formula	space group	case	theory	remark	result
amorphous In-Ga oxide (In:Ga = 3:1)	-	O atom (bonded to 3 In and 1 Ga; 2.84 Å from the defect) at an O vacancy (charge +2; the missing O was bonded to 3 In; nearest metals In at 2.5 Å, In at 2.6 Å, In at 2.9 Å, Ga at 3.1 Å and In at 3.2 Å)	LAK on r2SCAN geometries	such values missed their lab check; a learned potential made the glass; includes a lasting rearrangement of the glass	¹⁷O C_Q -1.87 MHz
low-density amorphous InGaZnO₄ (4.75 g/cm³)	-	Ga atom (neighbours O at 1.84, 1.87 and 1.88 Å; H at 1.61 Å; nearest metal Zn at 3.18 Å; 1.61 Å from the defect) at an O vacancy holding two H (charge 0; as two H on metals; the missing O was bonded to 2 In, 1 Ga and 1 Zn; nearest metals In at 2.0 Å, Ga at 2.3 Å, Zn at 2.6 Å, In at 2.6 Å and Zn at 3.5 Å)	HSE06 on r2SCAN geometries	such values missed their lab check; a learned potential made the glass; includes a lasting rearrangement of the glass	⁷¹Ga quadrupole coupling constant (C_Q) 11.2 MHz; EFG tensor asymmetry 0.69
In-Ga-Zn oxide (amorphous, 1:3:2 metal atomic ratio)	-	O atom (bonded to 2 Ga and 2 Zn; 2.98 Å from the defect) at an O vacancy holding one H (charge -1; as H on metal; the missing O was bonded to 2 Ga and 1 Zn; nearest metals Ga at 1.5 Å, Ga at 1.6 Å, Zn at 2.0 Å, Ga at 3.5 Å and Zn at 3.5 Å)	HSE06 on r2SCAN geometries	such values missed their lab check; a learned potential made the glass; metals trap two of the electrons, and in HSE06 such forms are almost never as stable as charge +1	¹⁷O C_Q -3.23 MHz
gaseous CdCl2	-	name: cadmium dichloride	binary-encounter-Bethe (BEB) theory on G0W0 levels//ωB97X-D3(BJ)	not checked against measurements	electron ionization (EI) cross-section peak energy 72 eV
TaAs	I41md	free-standing 0.59 nm thick (001) film, 4 atomic layers, unlike faces with the top one Ta-terminated, with 8.4 F atoms/nm² adsorbed in an ordered layer on the top face	PBEsol + non-self-consistent spin-orbit coupling on rescaled r2SCAN geometries	-	N(E_F) per atom of the conductor 0.617 states/(eV atom)
In-Ga-Zn oxide (amorphous, 5:1:6 metal atomic ratio)	-	O atom (of those within 4 Å) whose 1s level changes most at interstitial H (charge -1)	HSE06 ΔSCF on r2SCAN geometries	not checked against measurements; a learned potential made the glass; some sites include a lasting rearrangement of the glass; most sites probably have a lower form	O 1s binding energy shift scatter (1σ, 28 sites) 0.50 eV
monoclinic HfO₂	P2₁/c	Sn_Hf-Nᵢ, in its lowest form at each charge	HSE06	not checked against measurements	lowest principal value of the force dipole tensor at defect charge q = -3, Fermi level at the top of the valence band (positive when it dilates the crystal) -1.7 eV; middle principal elastic dipole moment at charge -3, Fermi level at VBM (sign convention: positive expands the crystal) 4.7 eV; P_1 in the -3 charge state for E_F = E_v (elastic dipole principal values ordered P_1 ≥ P_2 ≥ P_3, positive for dilatation of the crystal) 19.5 eV
SiH3SiH2 adsorbed on Si-terminated Mo3Si(110) precovered with 3.7 N(CH3)2 per nm²	-	1.35 nm² cell	r2SCAN+rVV10//rev-vdW-DF2	the same calculation in rev-vdW-DF2 missed its lab check on clean surfaces; the layer rearranges into a higher form than its reference, and a lower one may exist; an adsorbate has partly split; the search may have missed a lower arrangement of the layer	formation energy w.r.t. SiH₄(g) + H₂(g) -1.75 eV; E_ads − E_ads(clean surface), positive if weaker 0.32 eV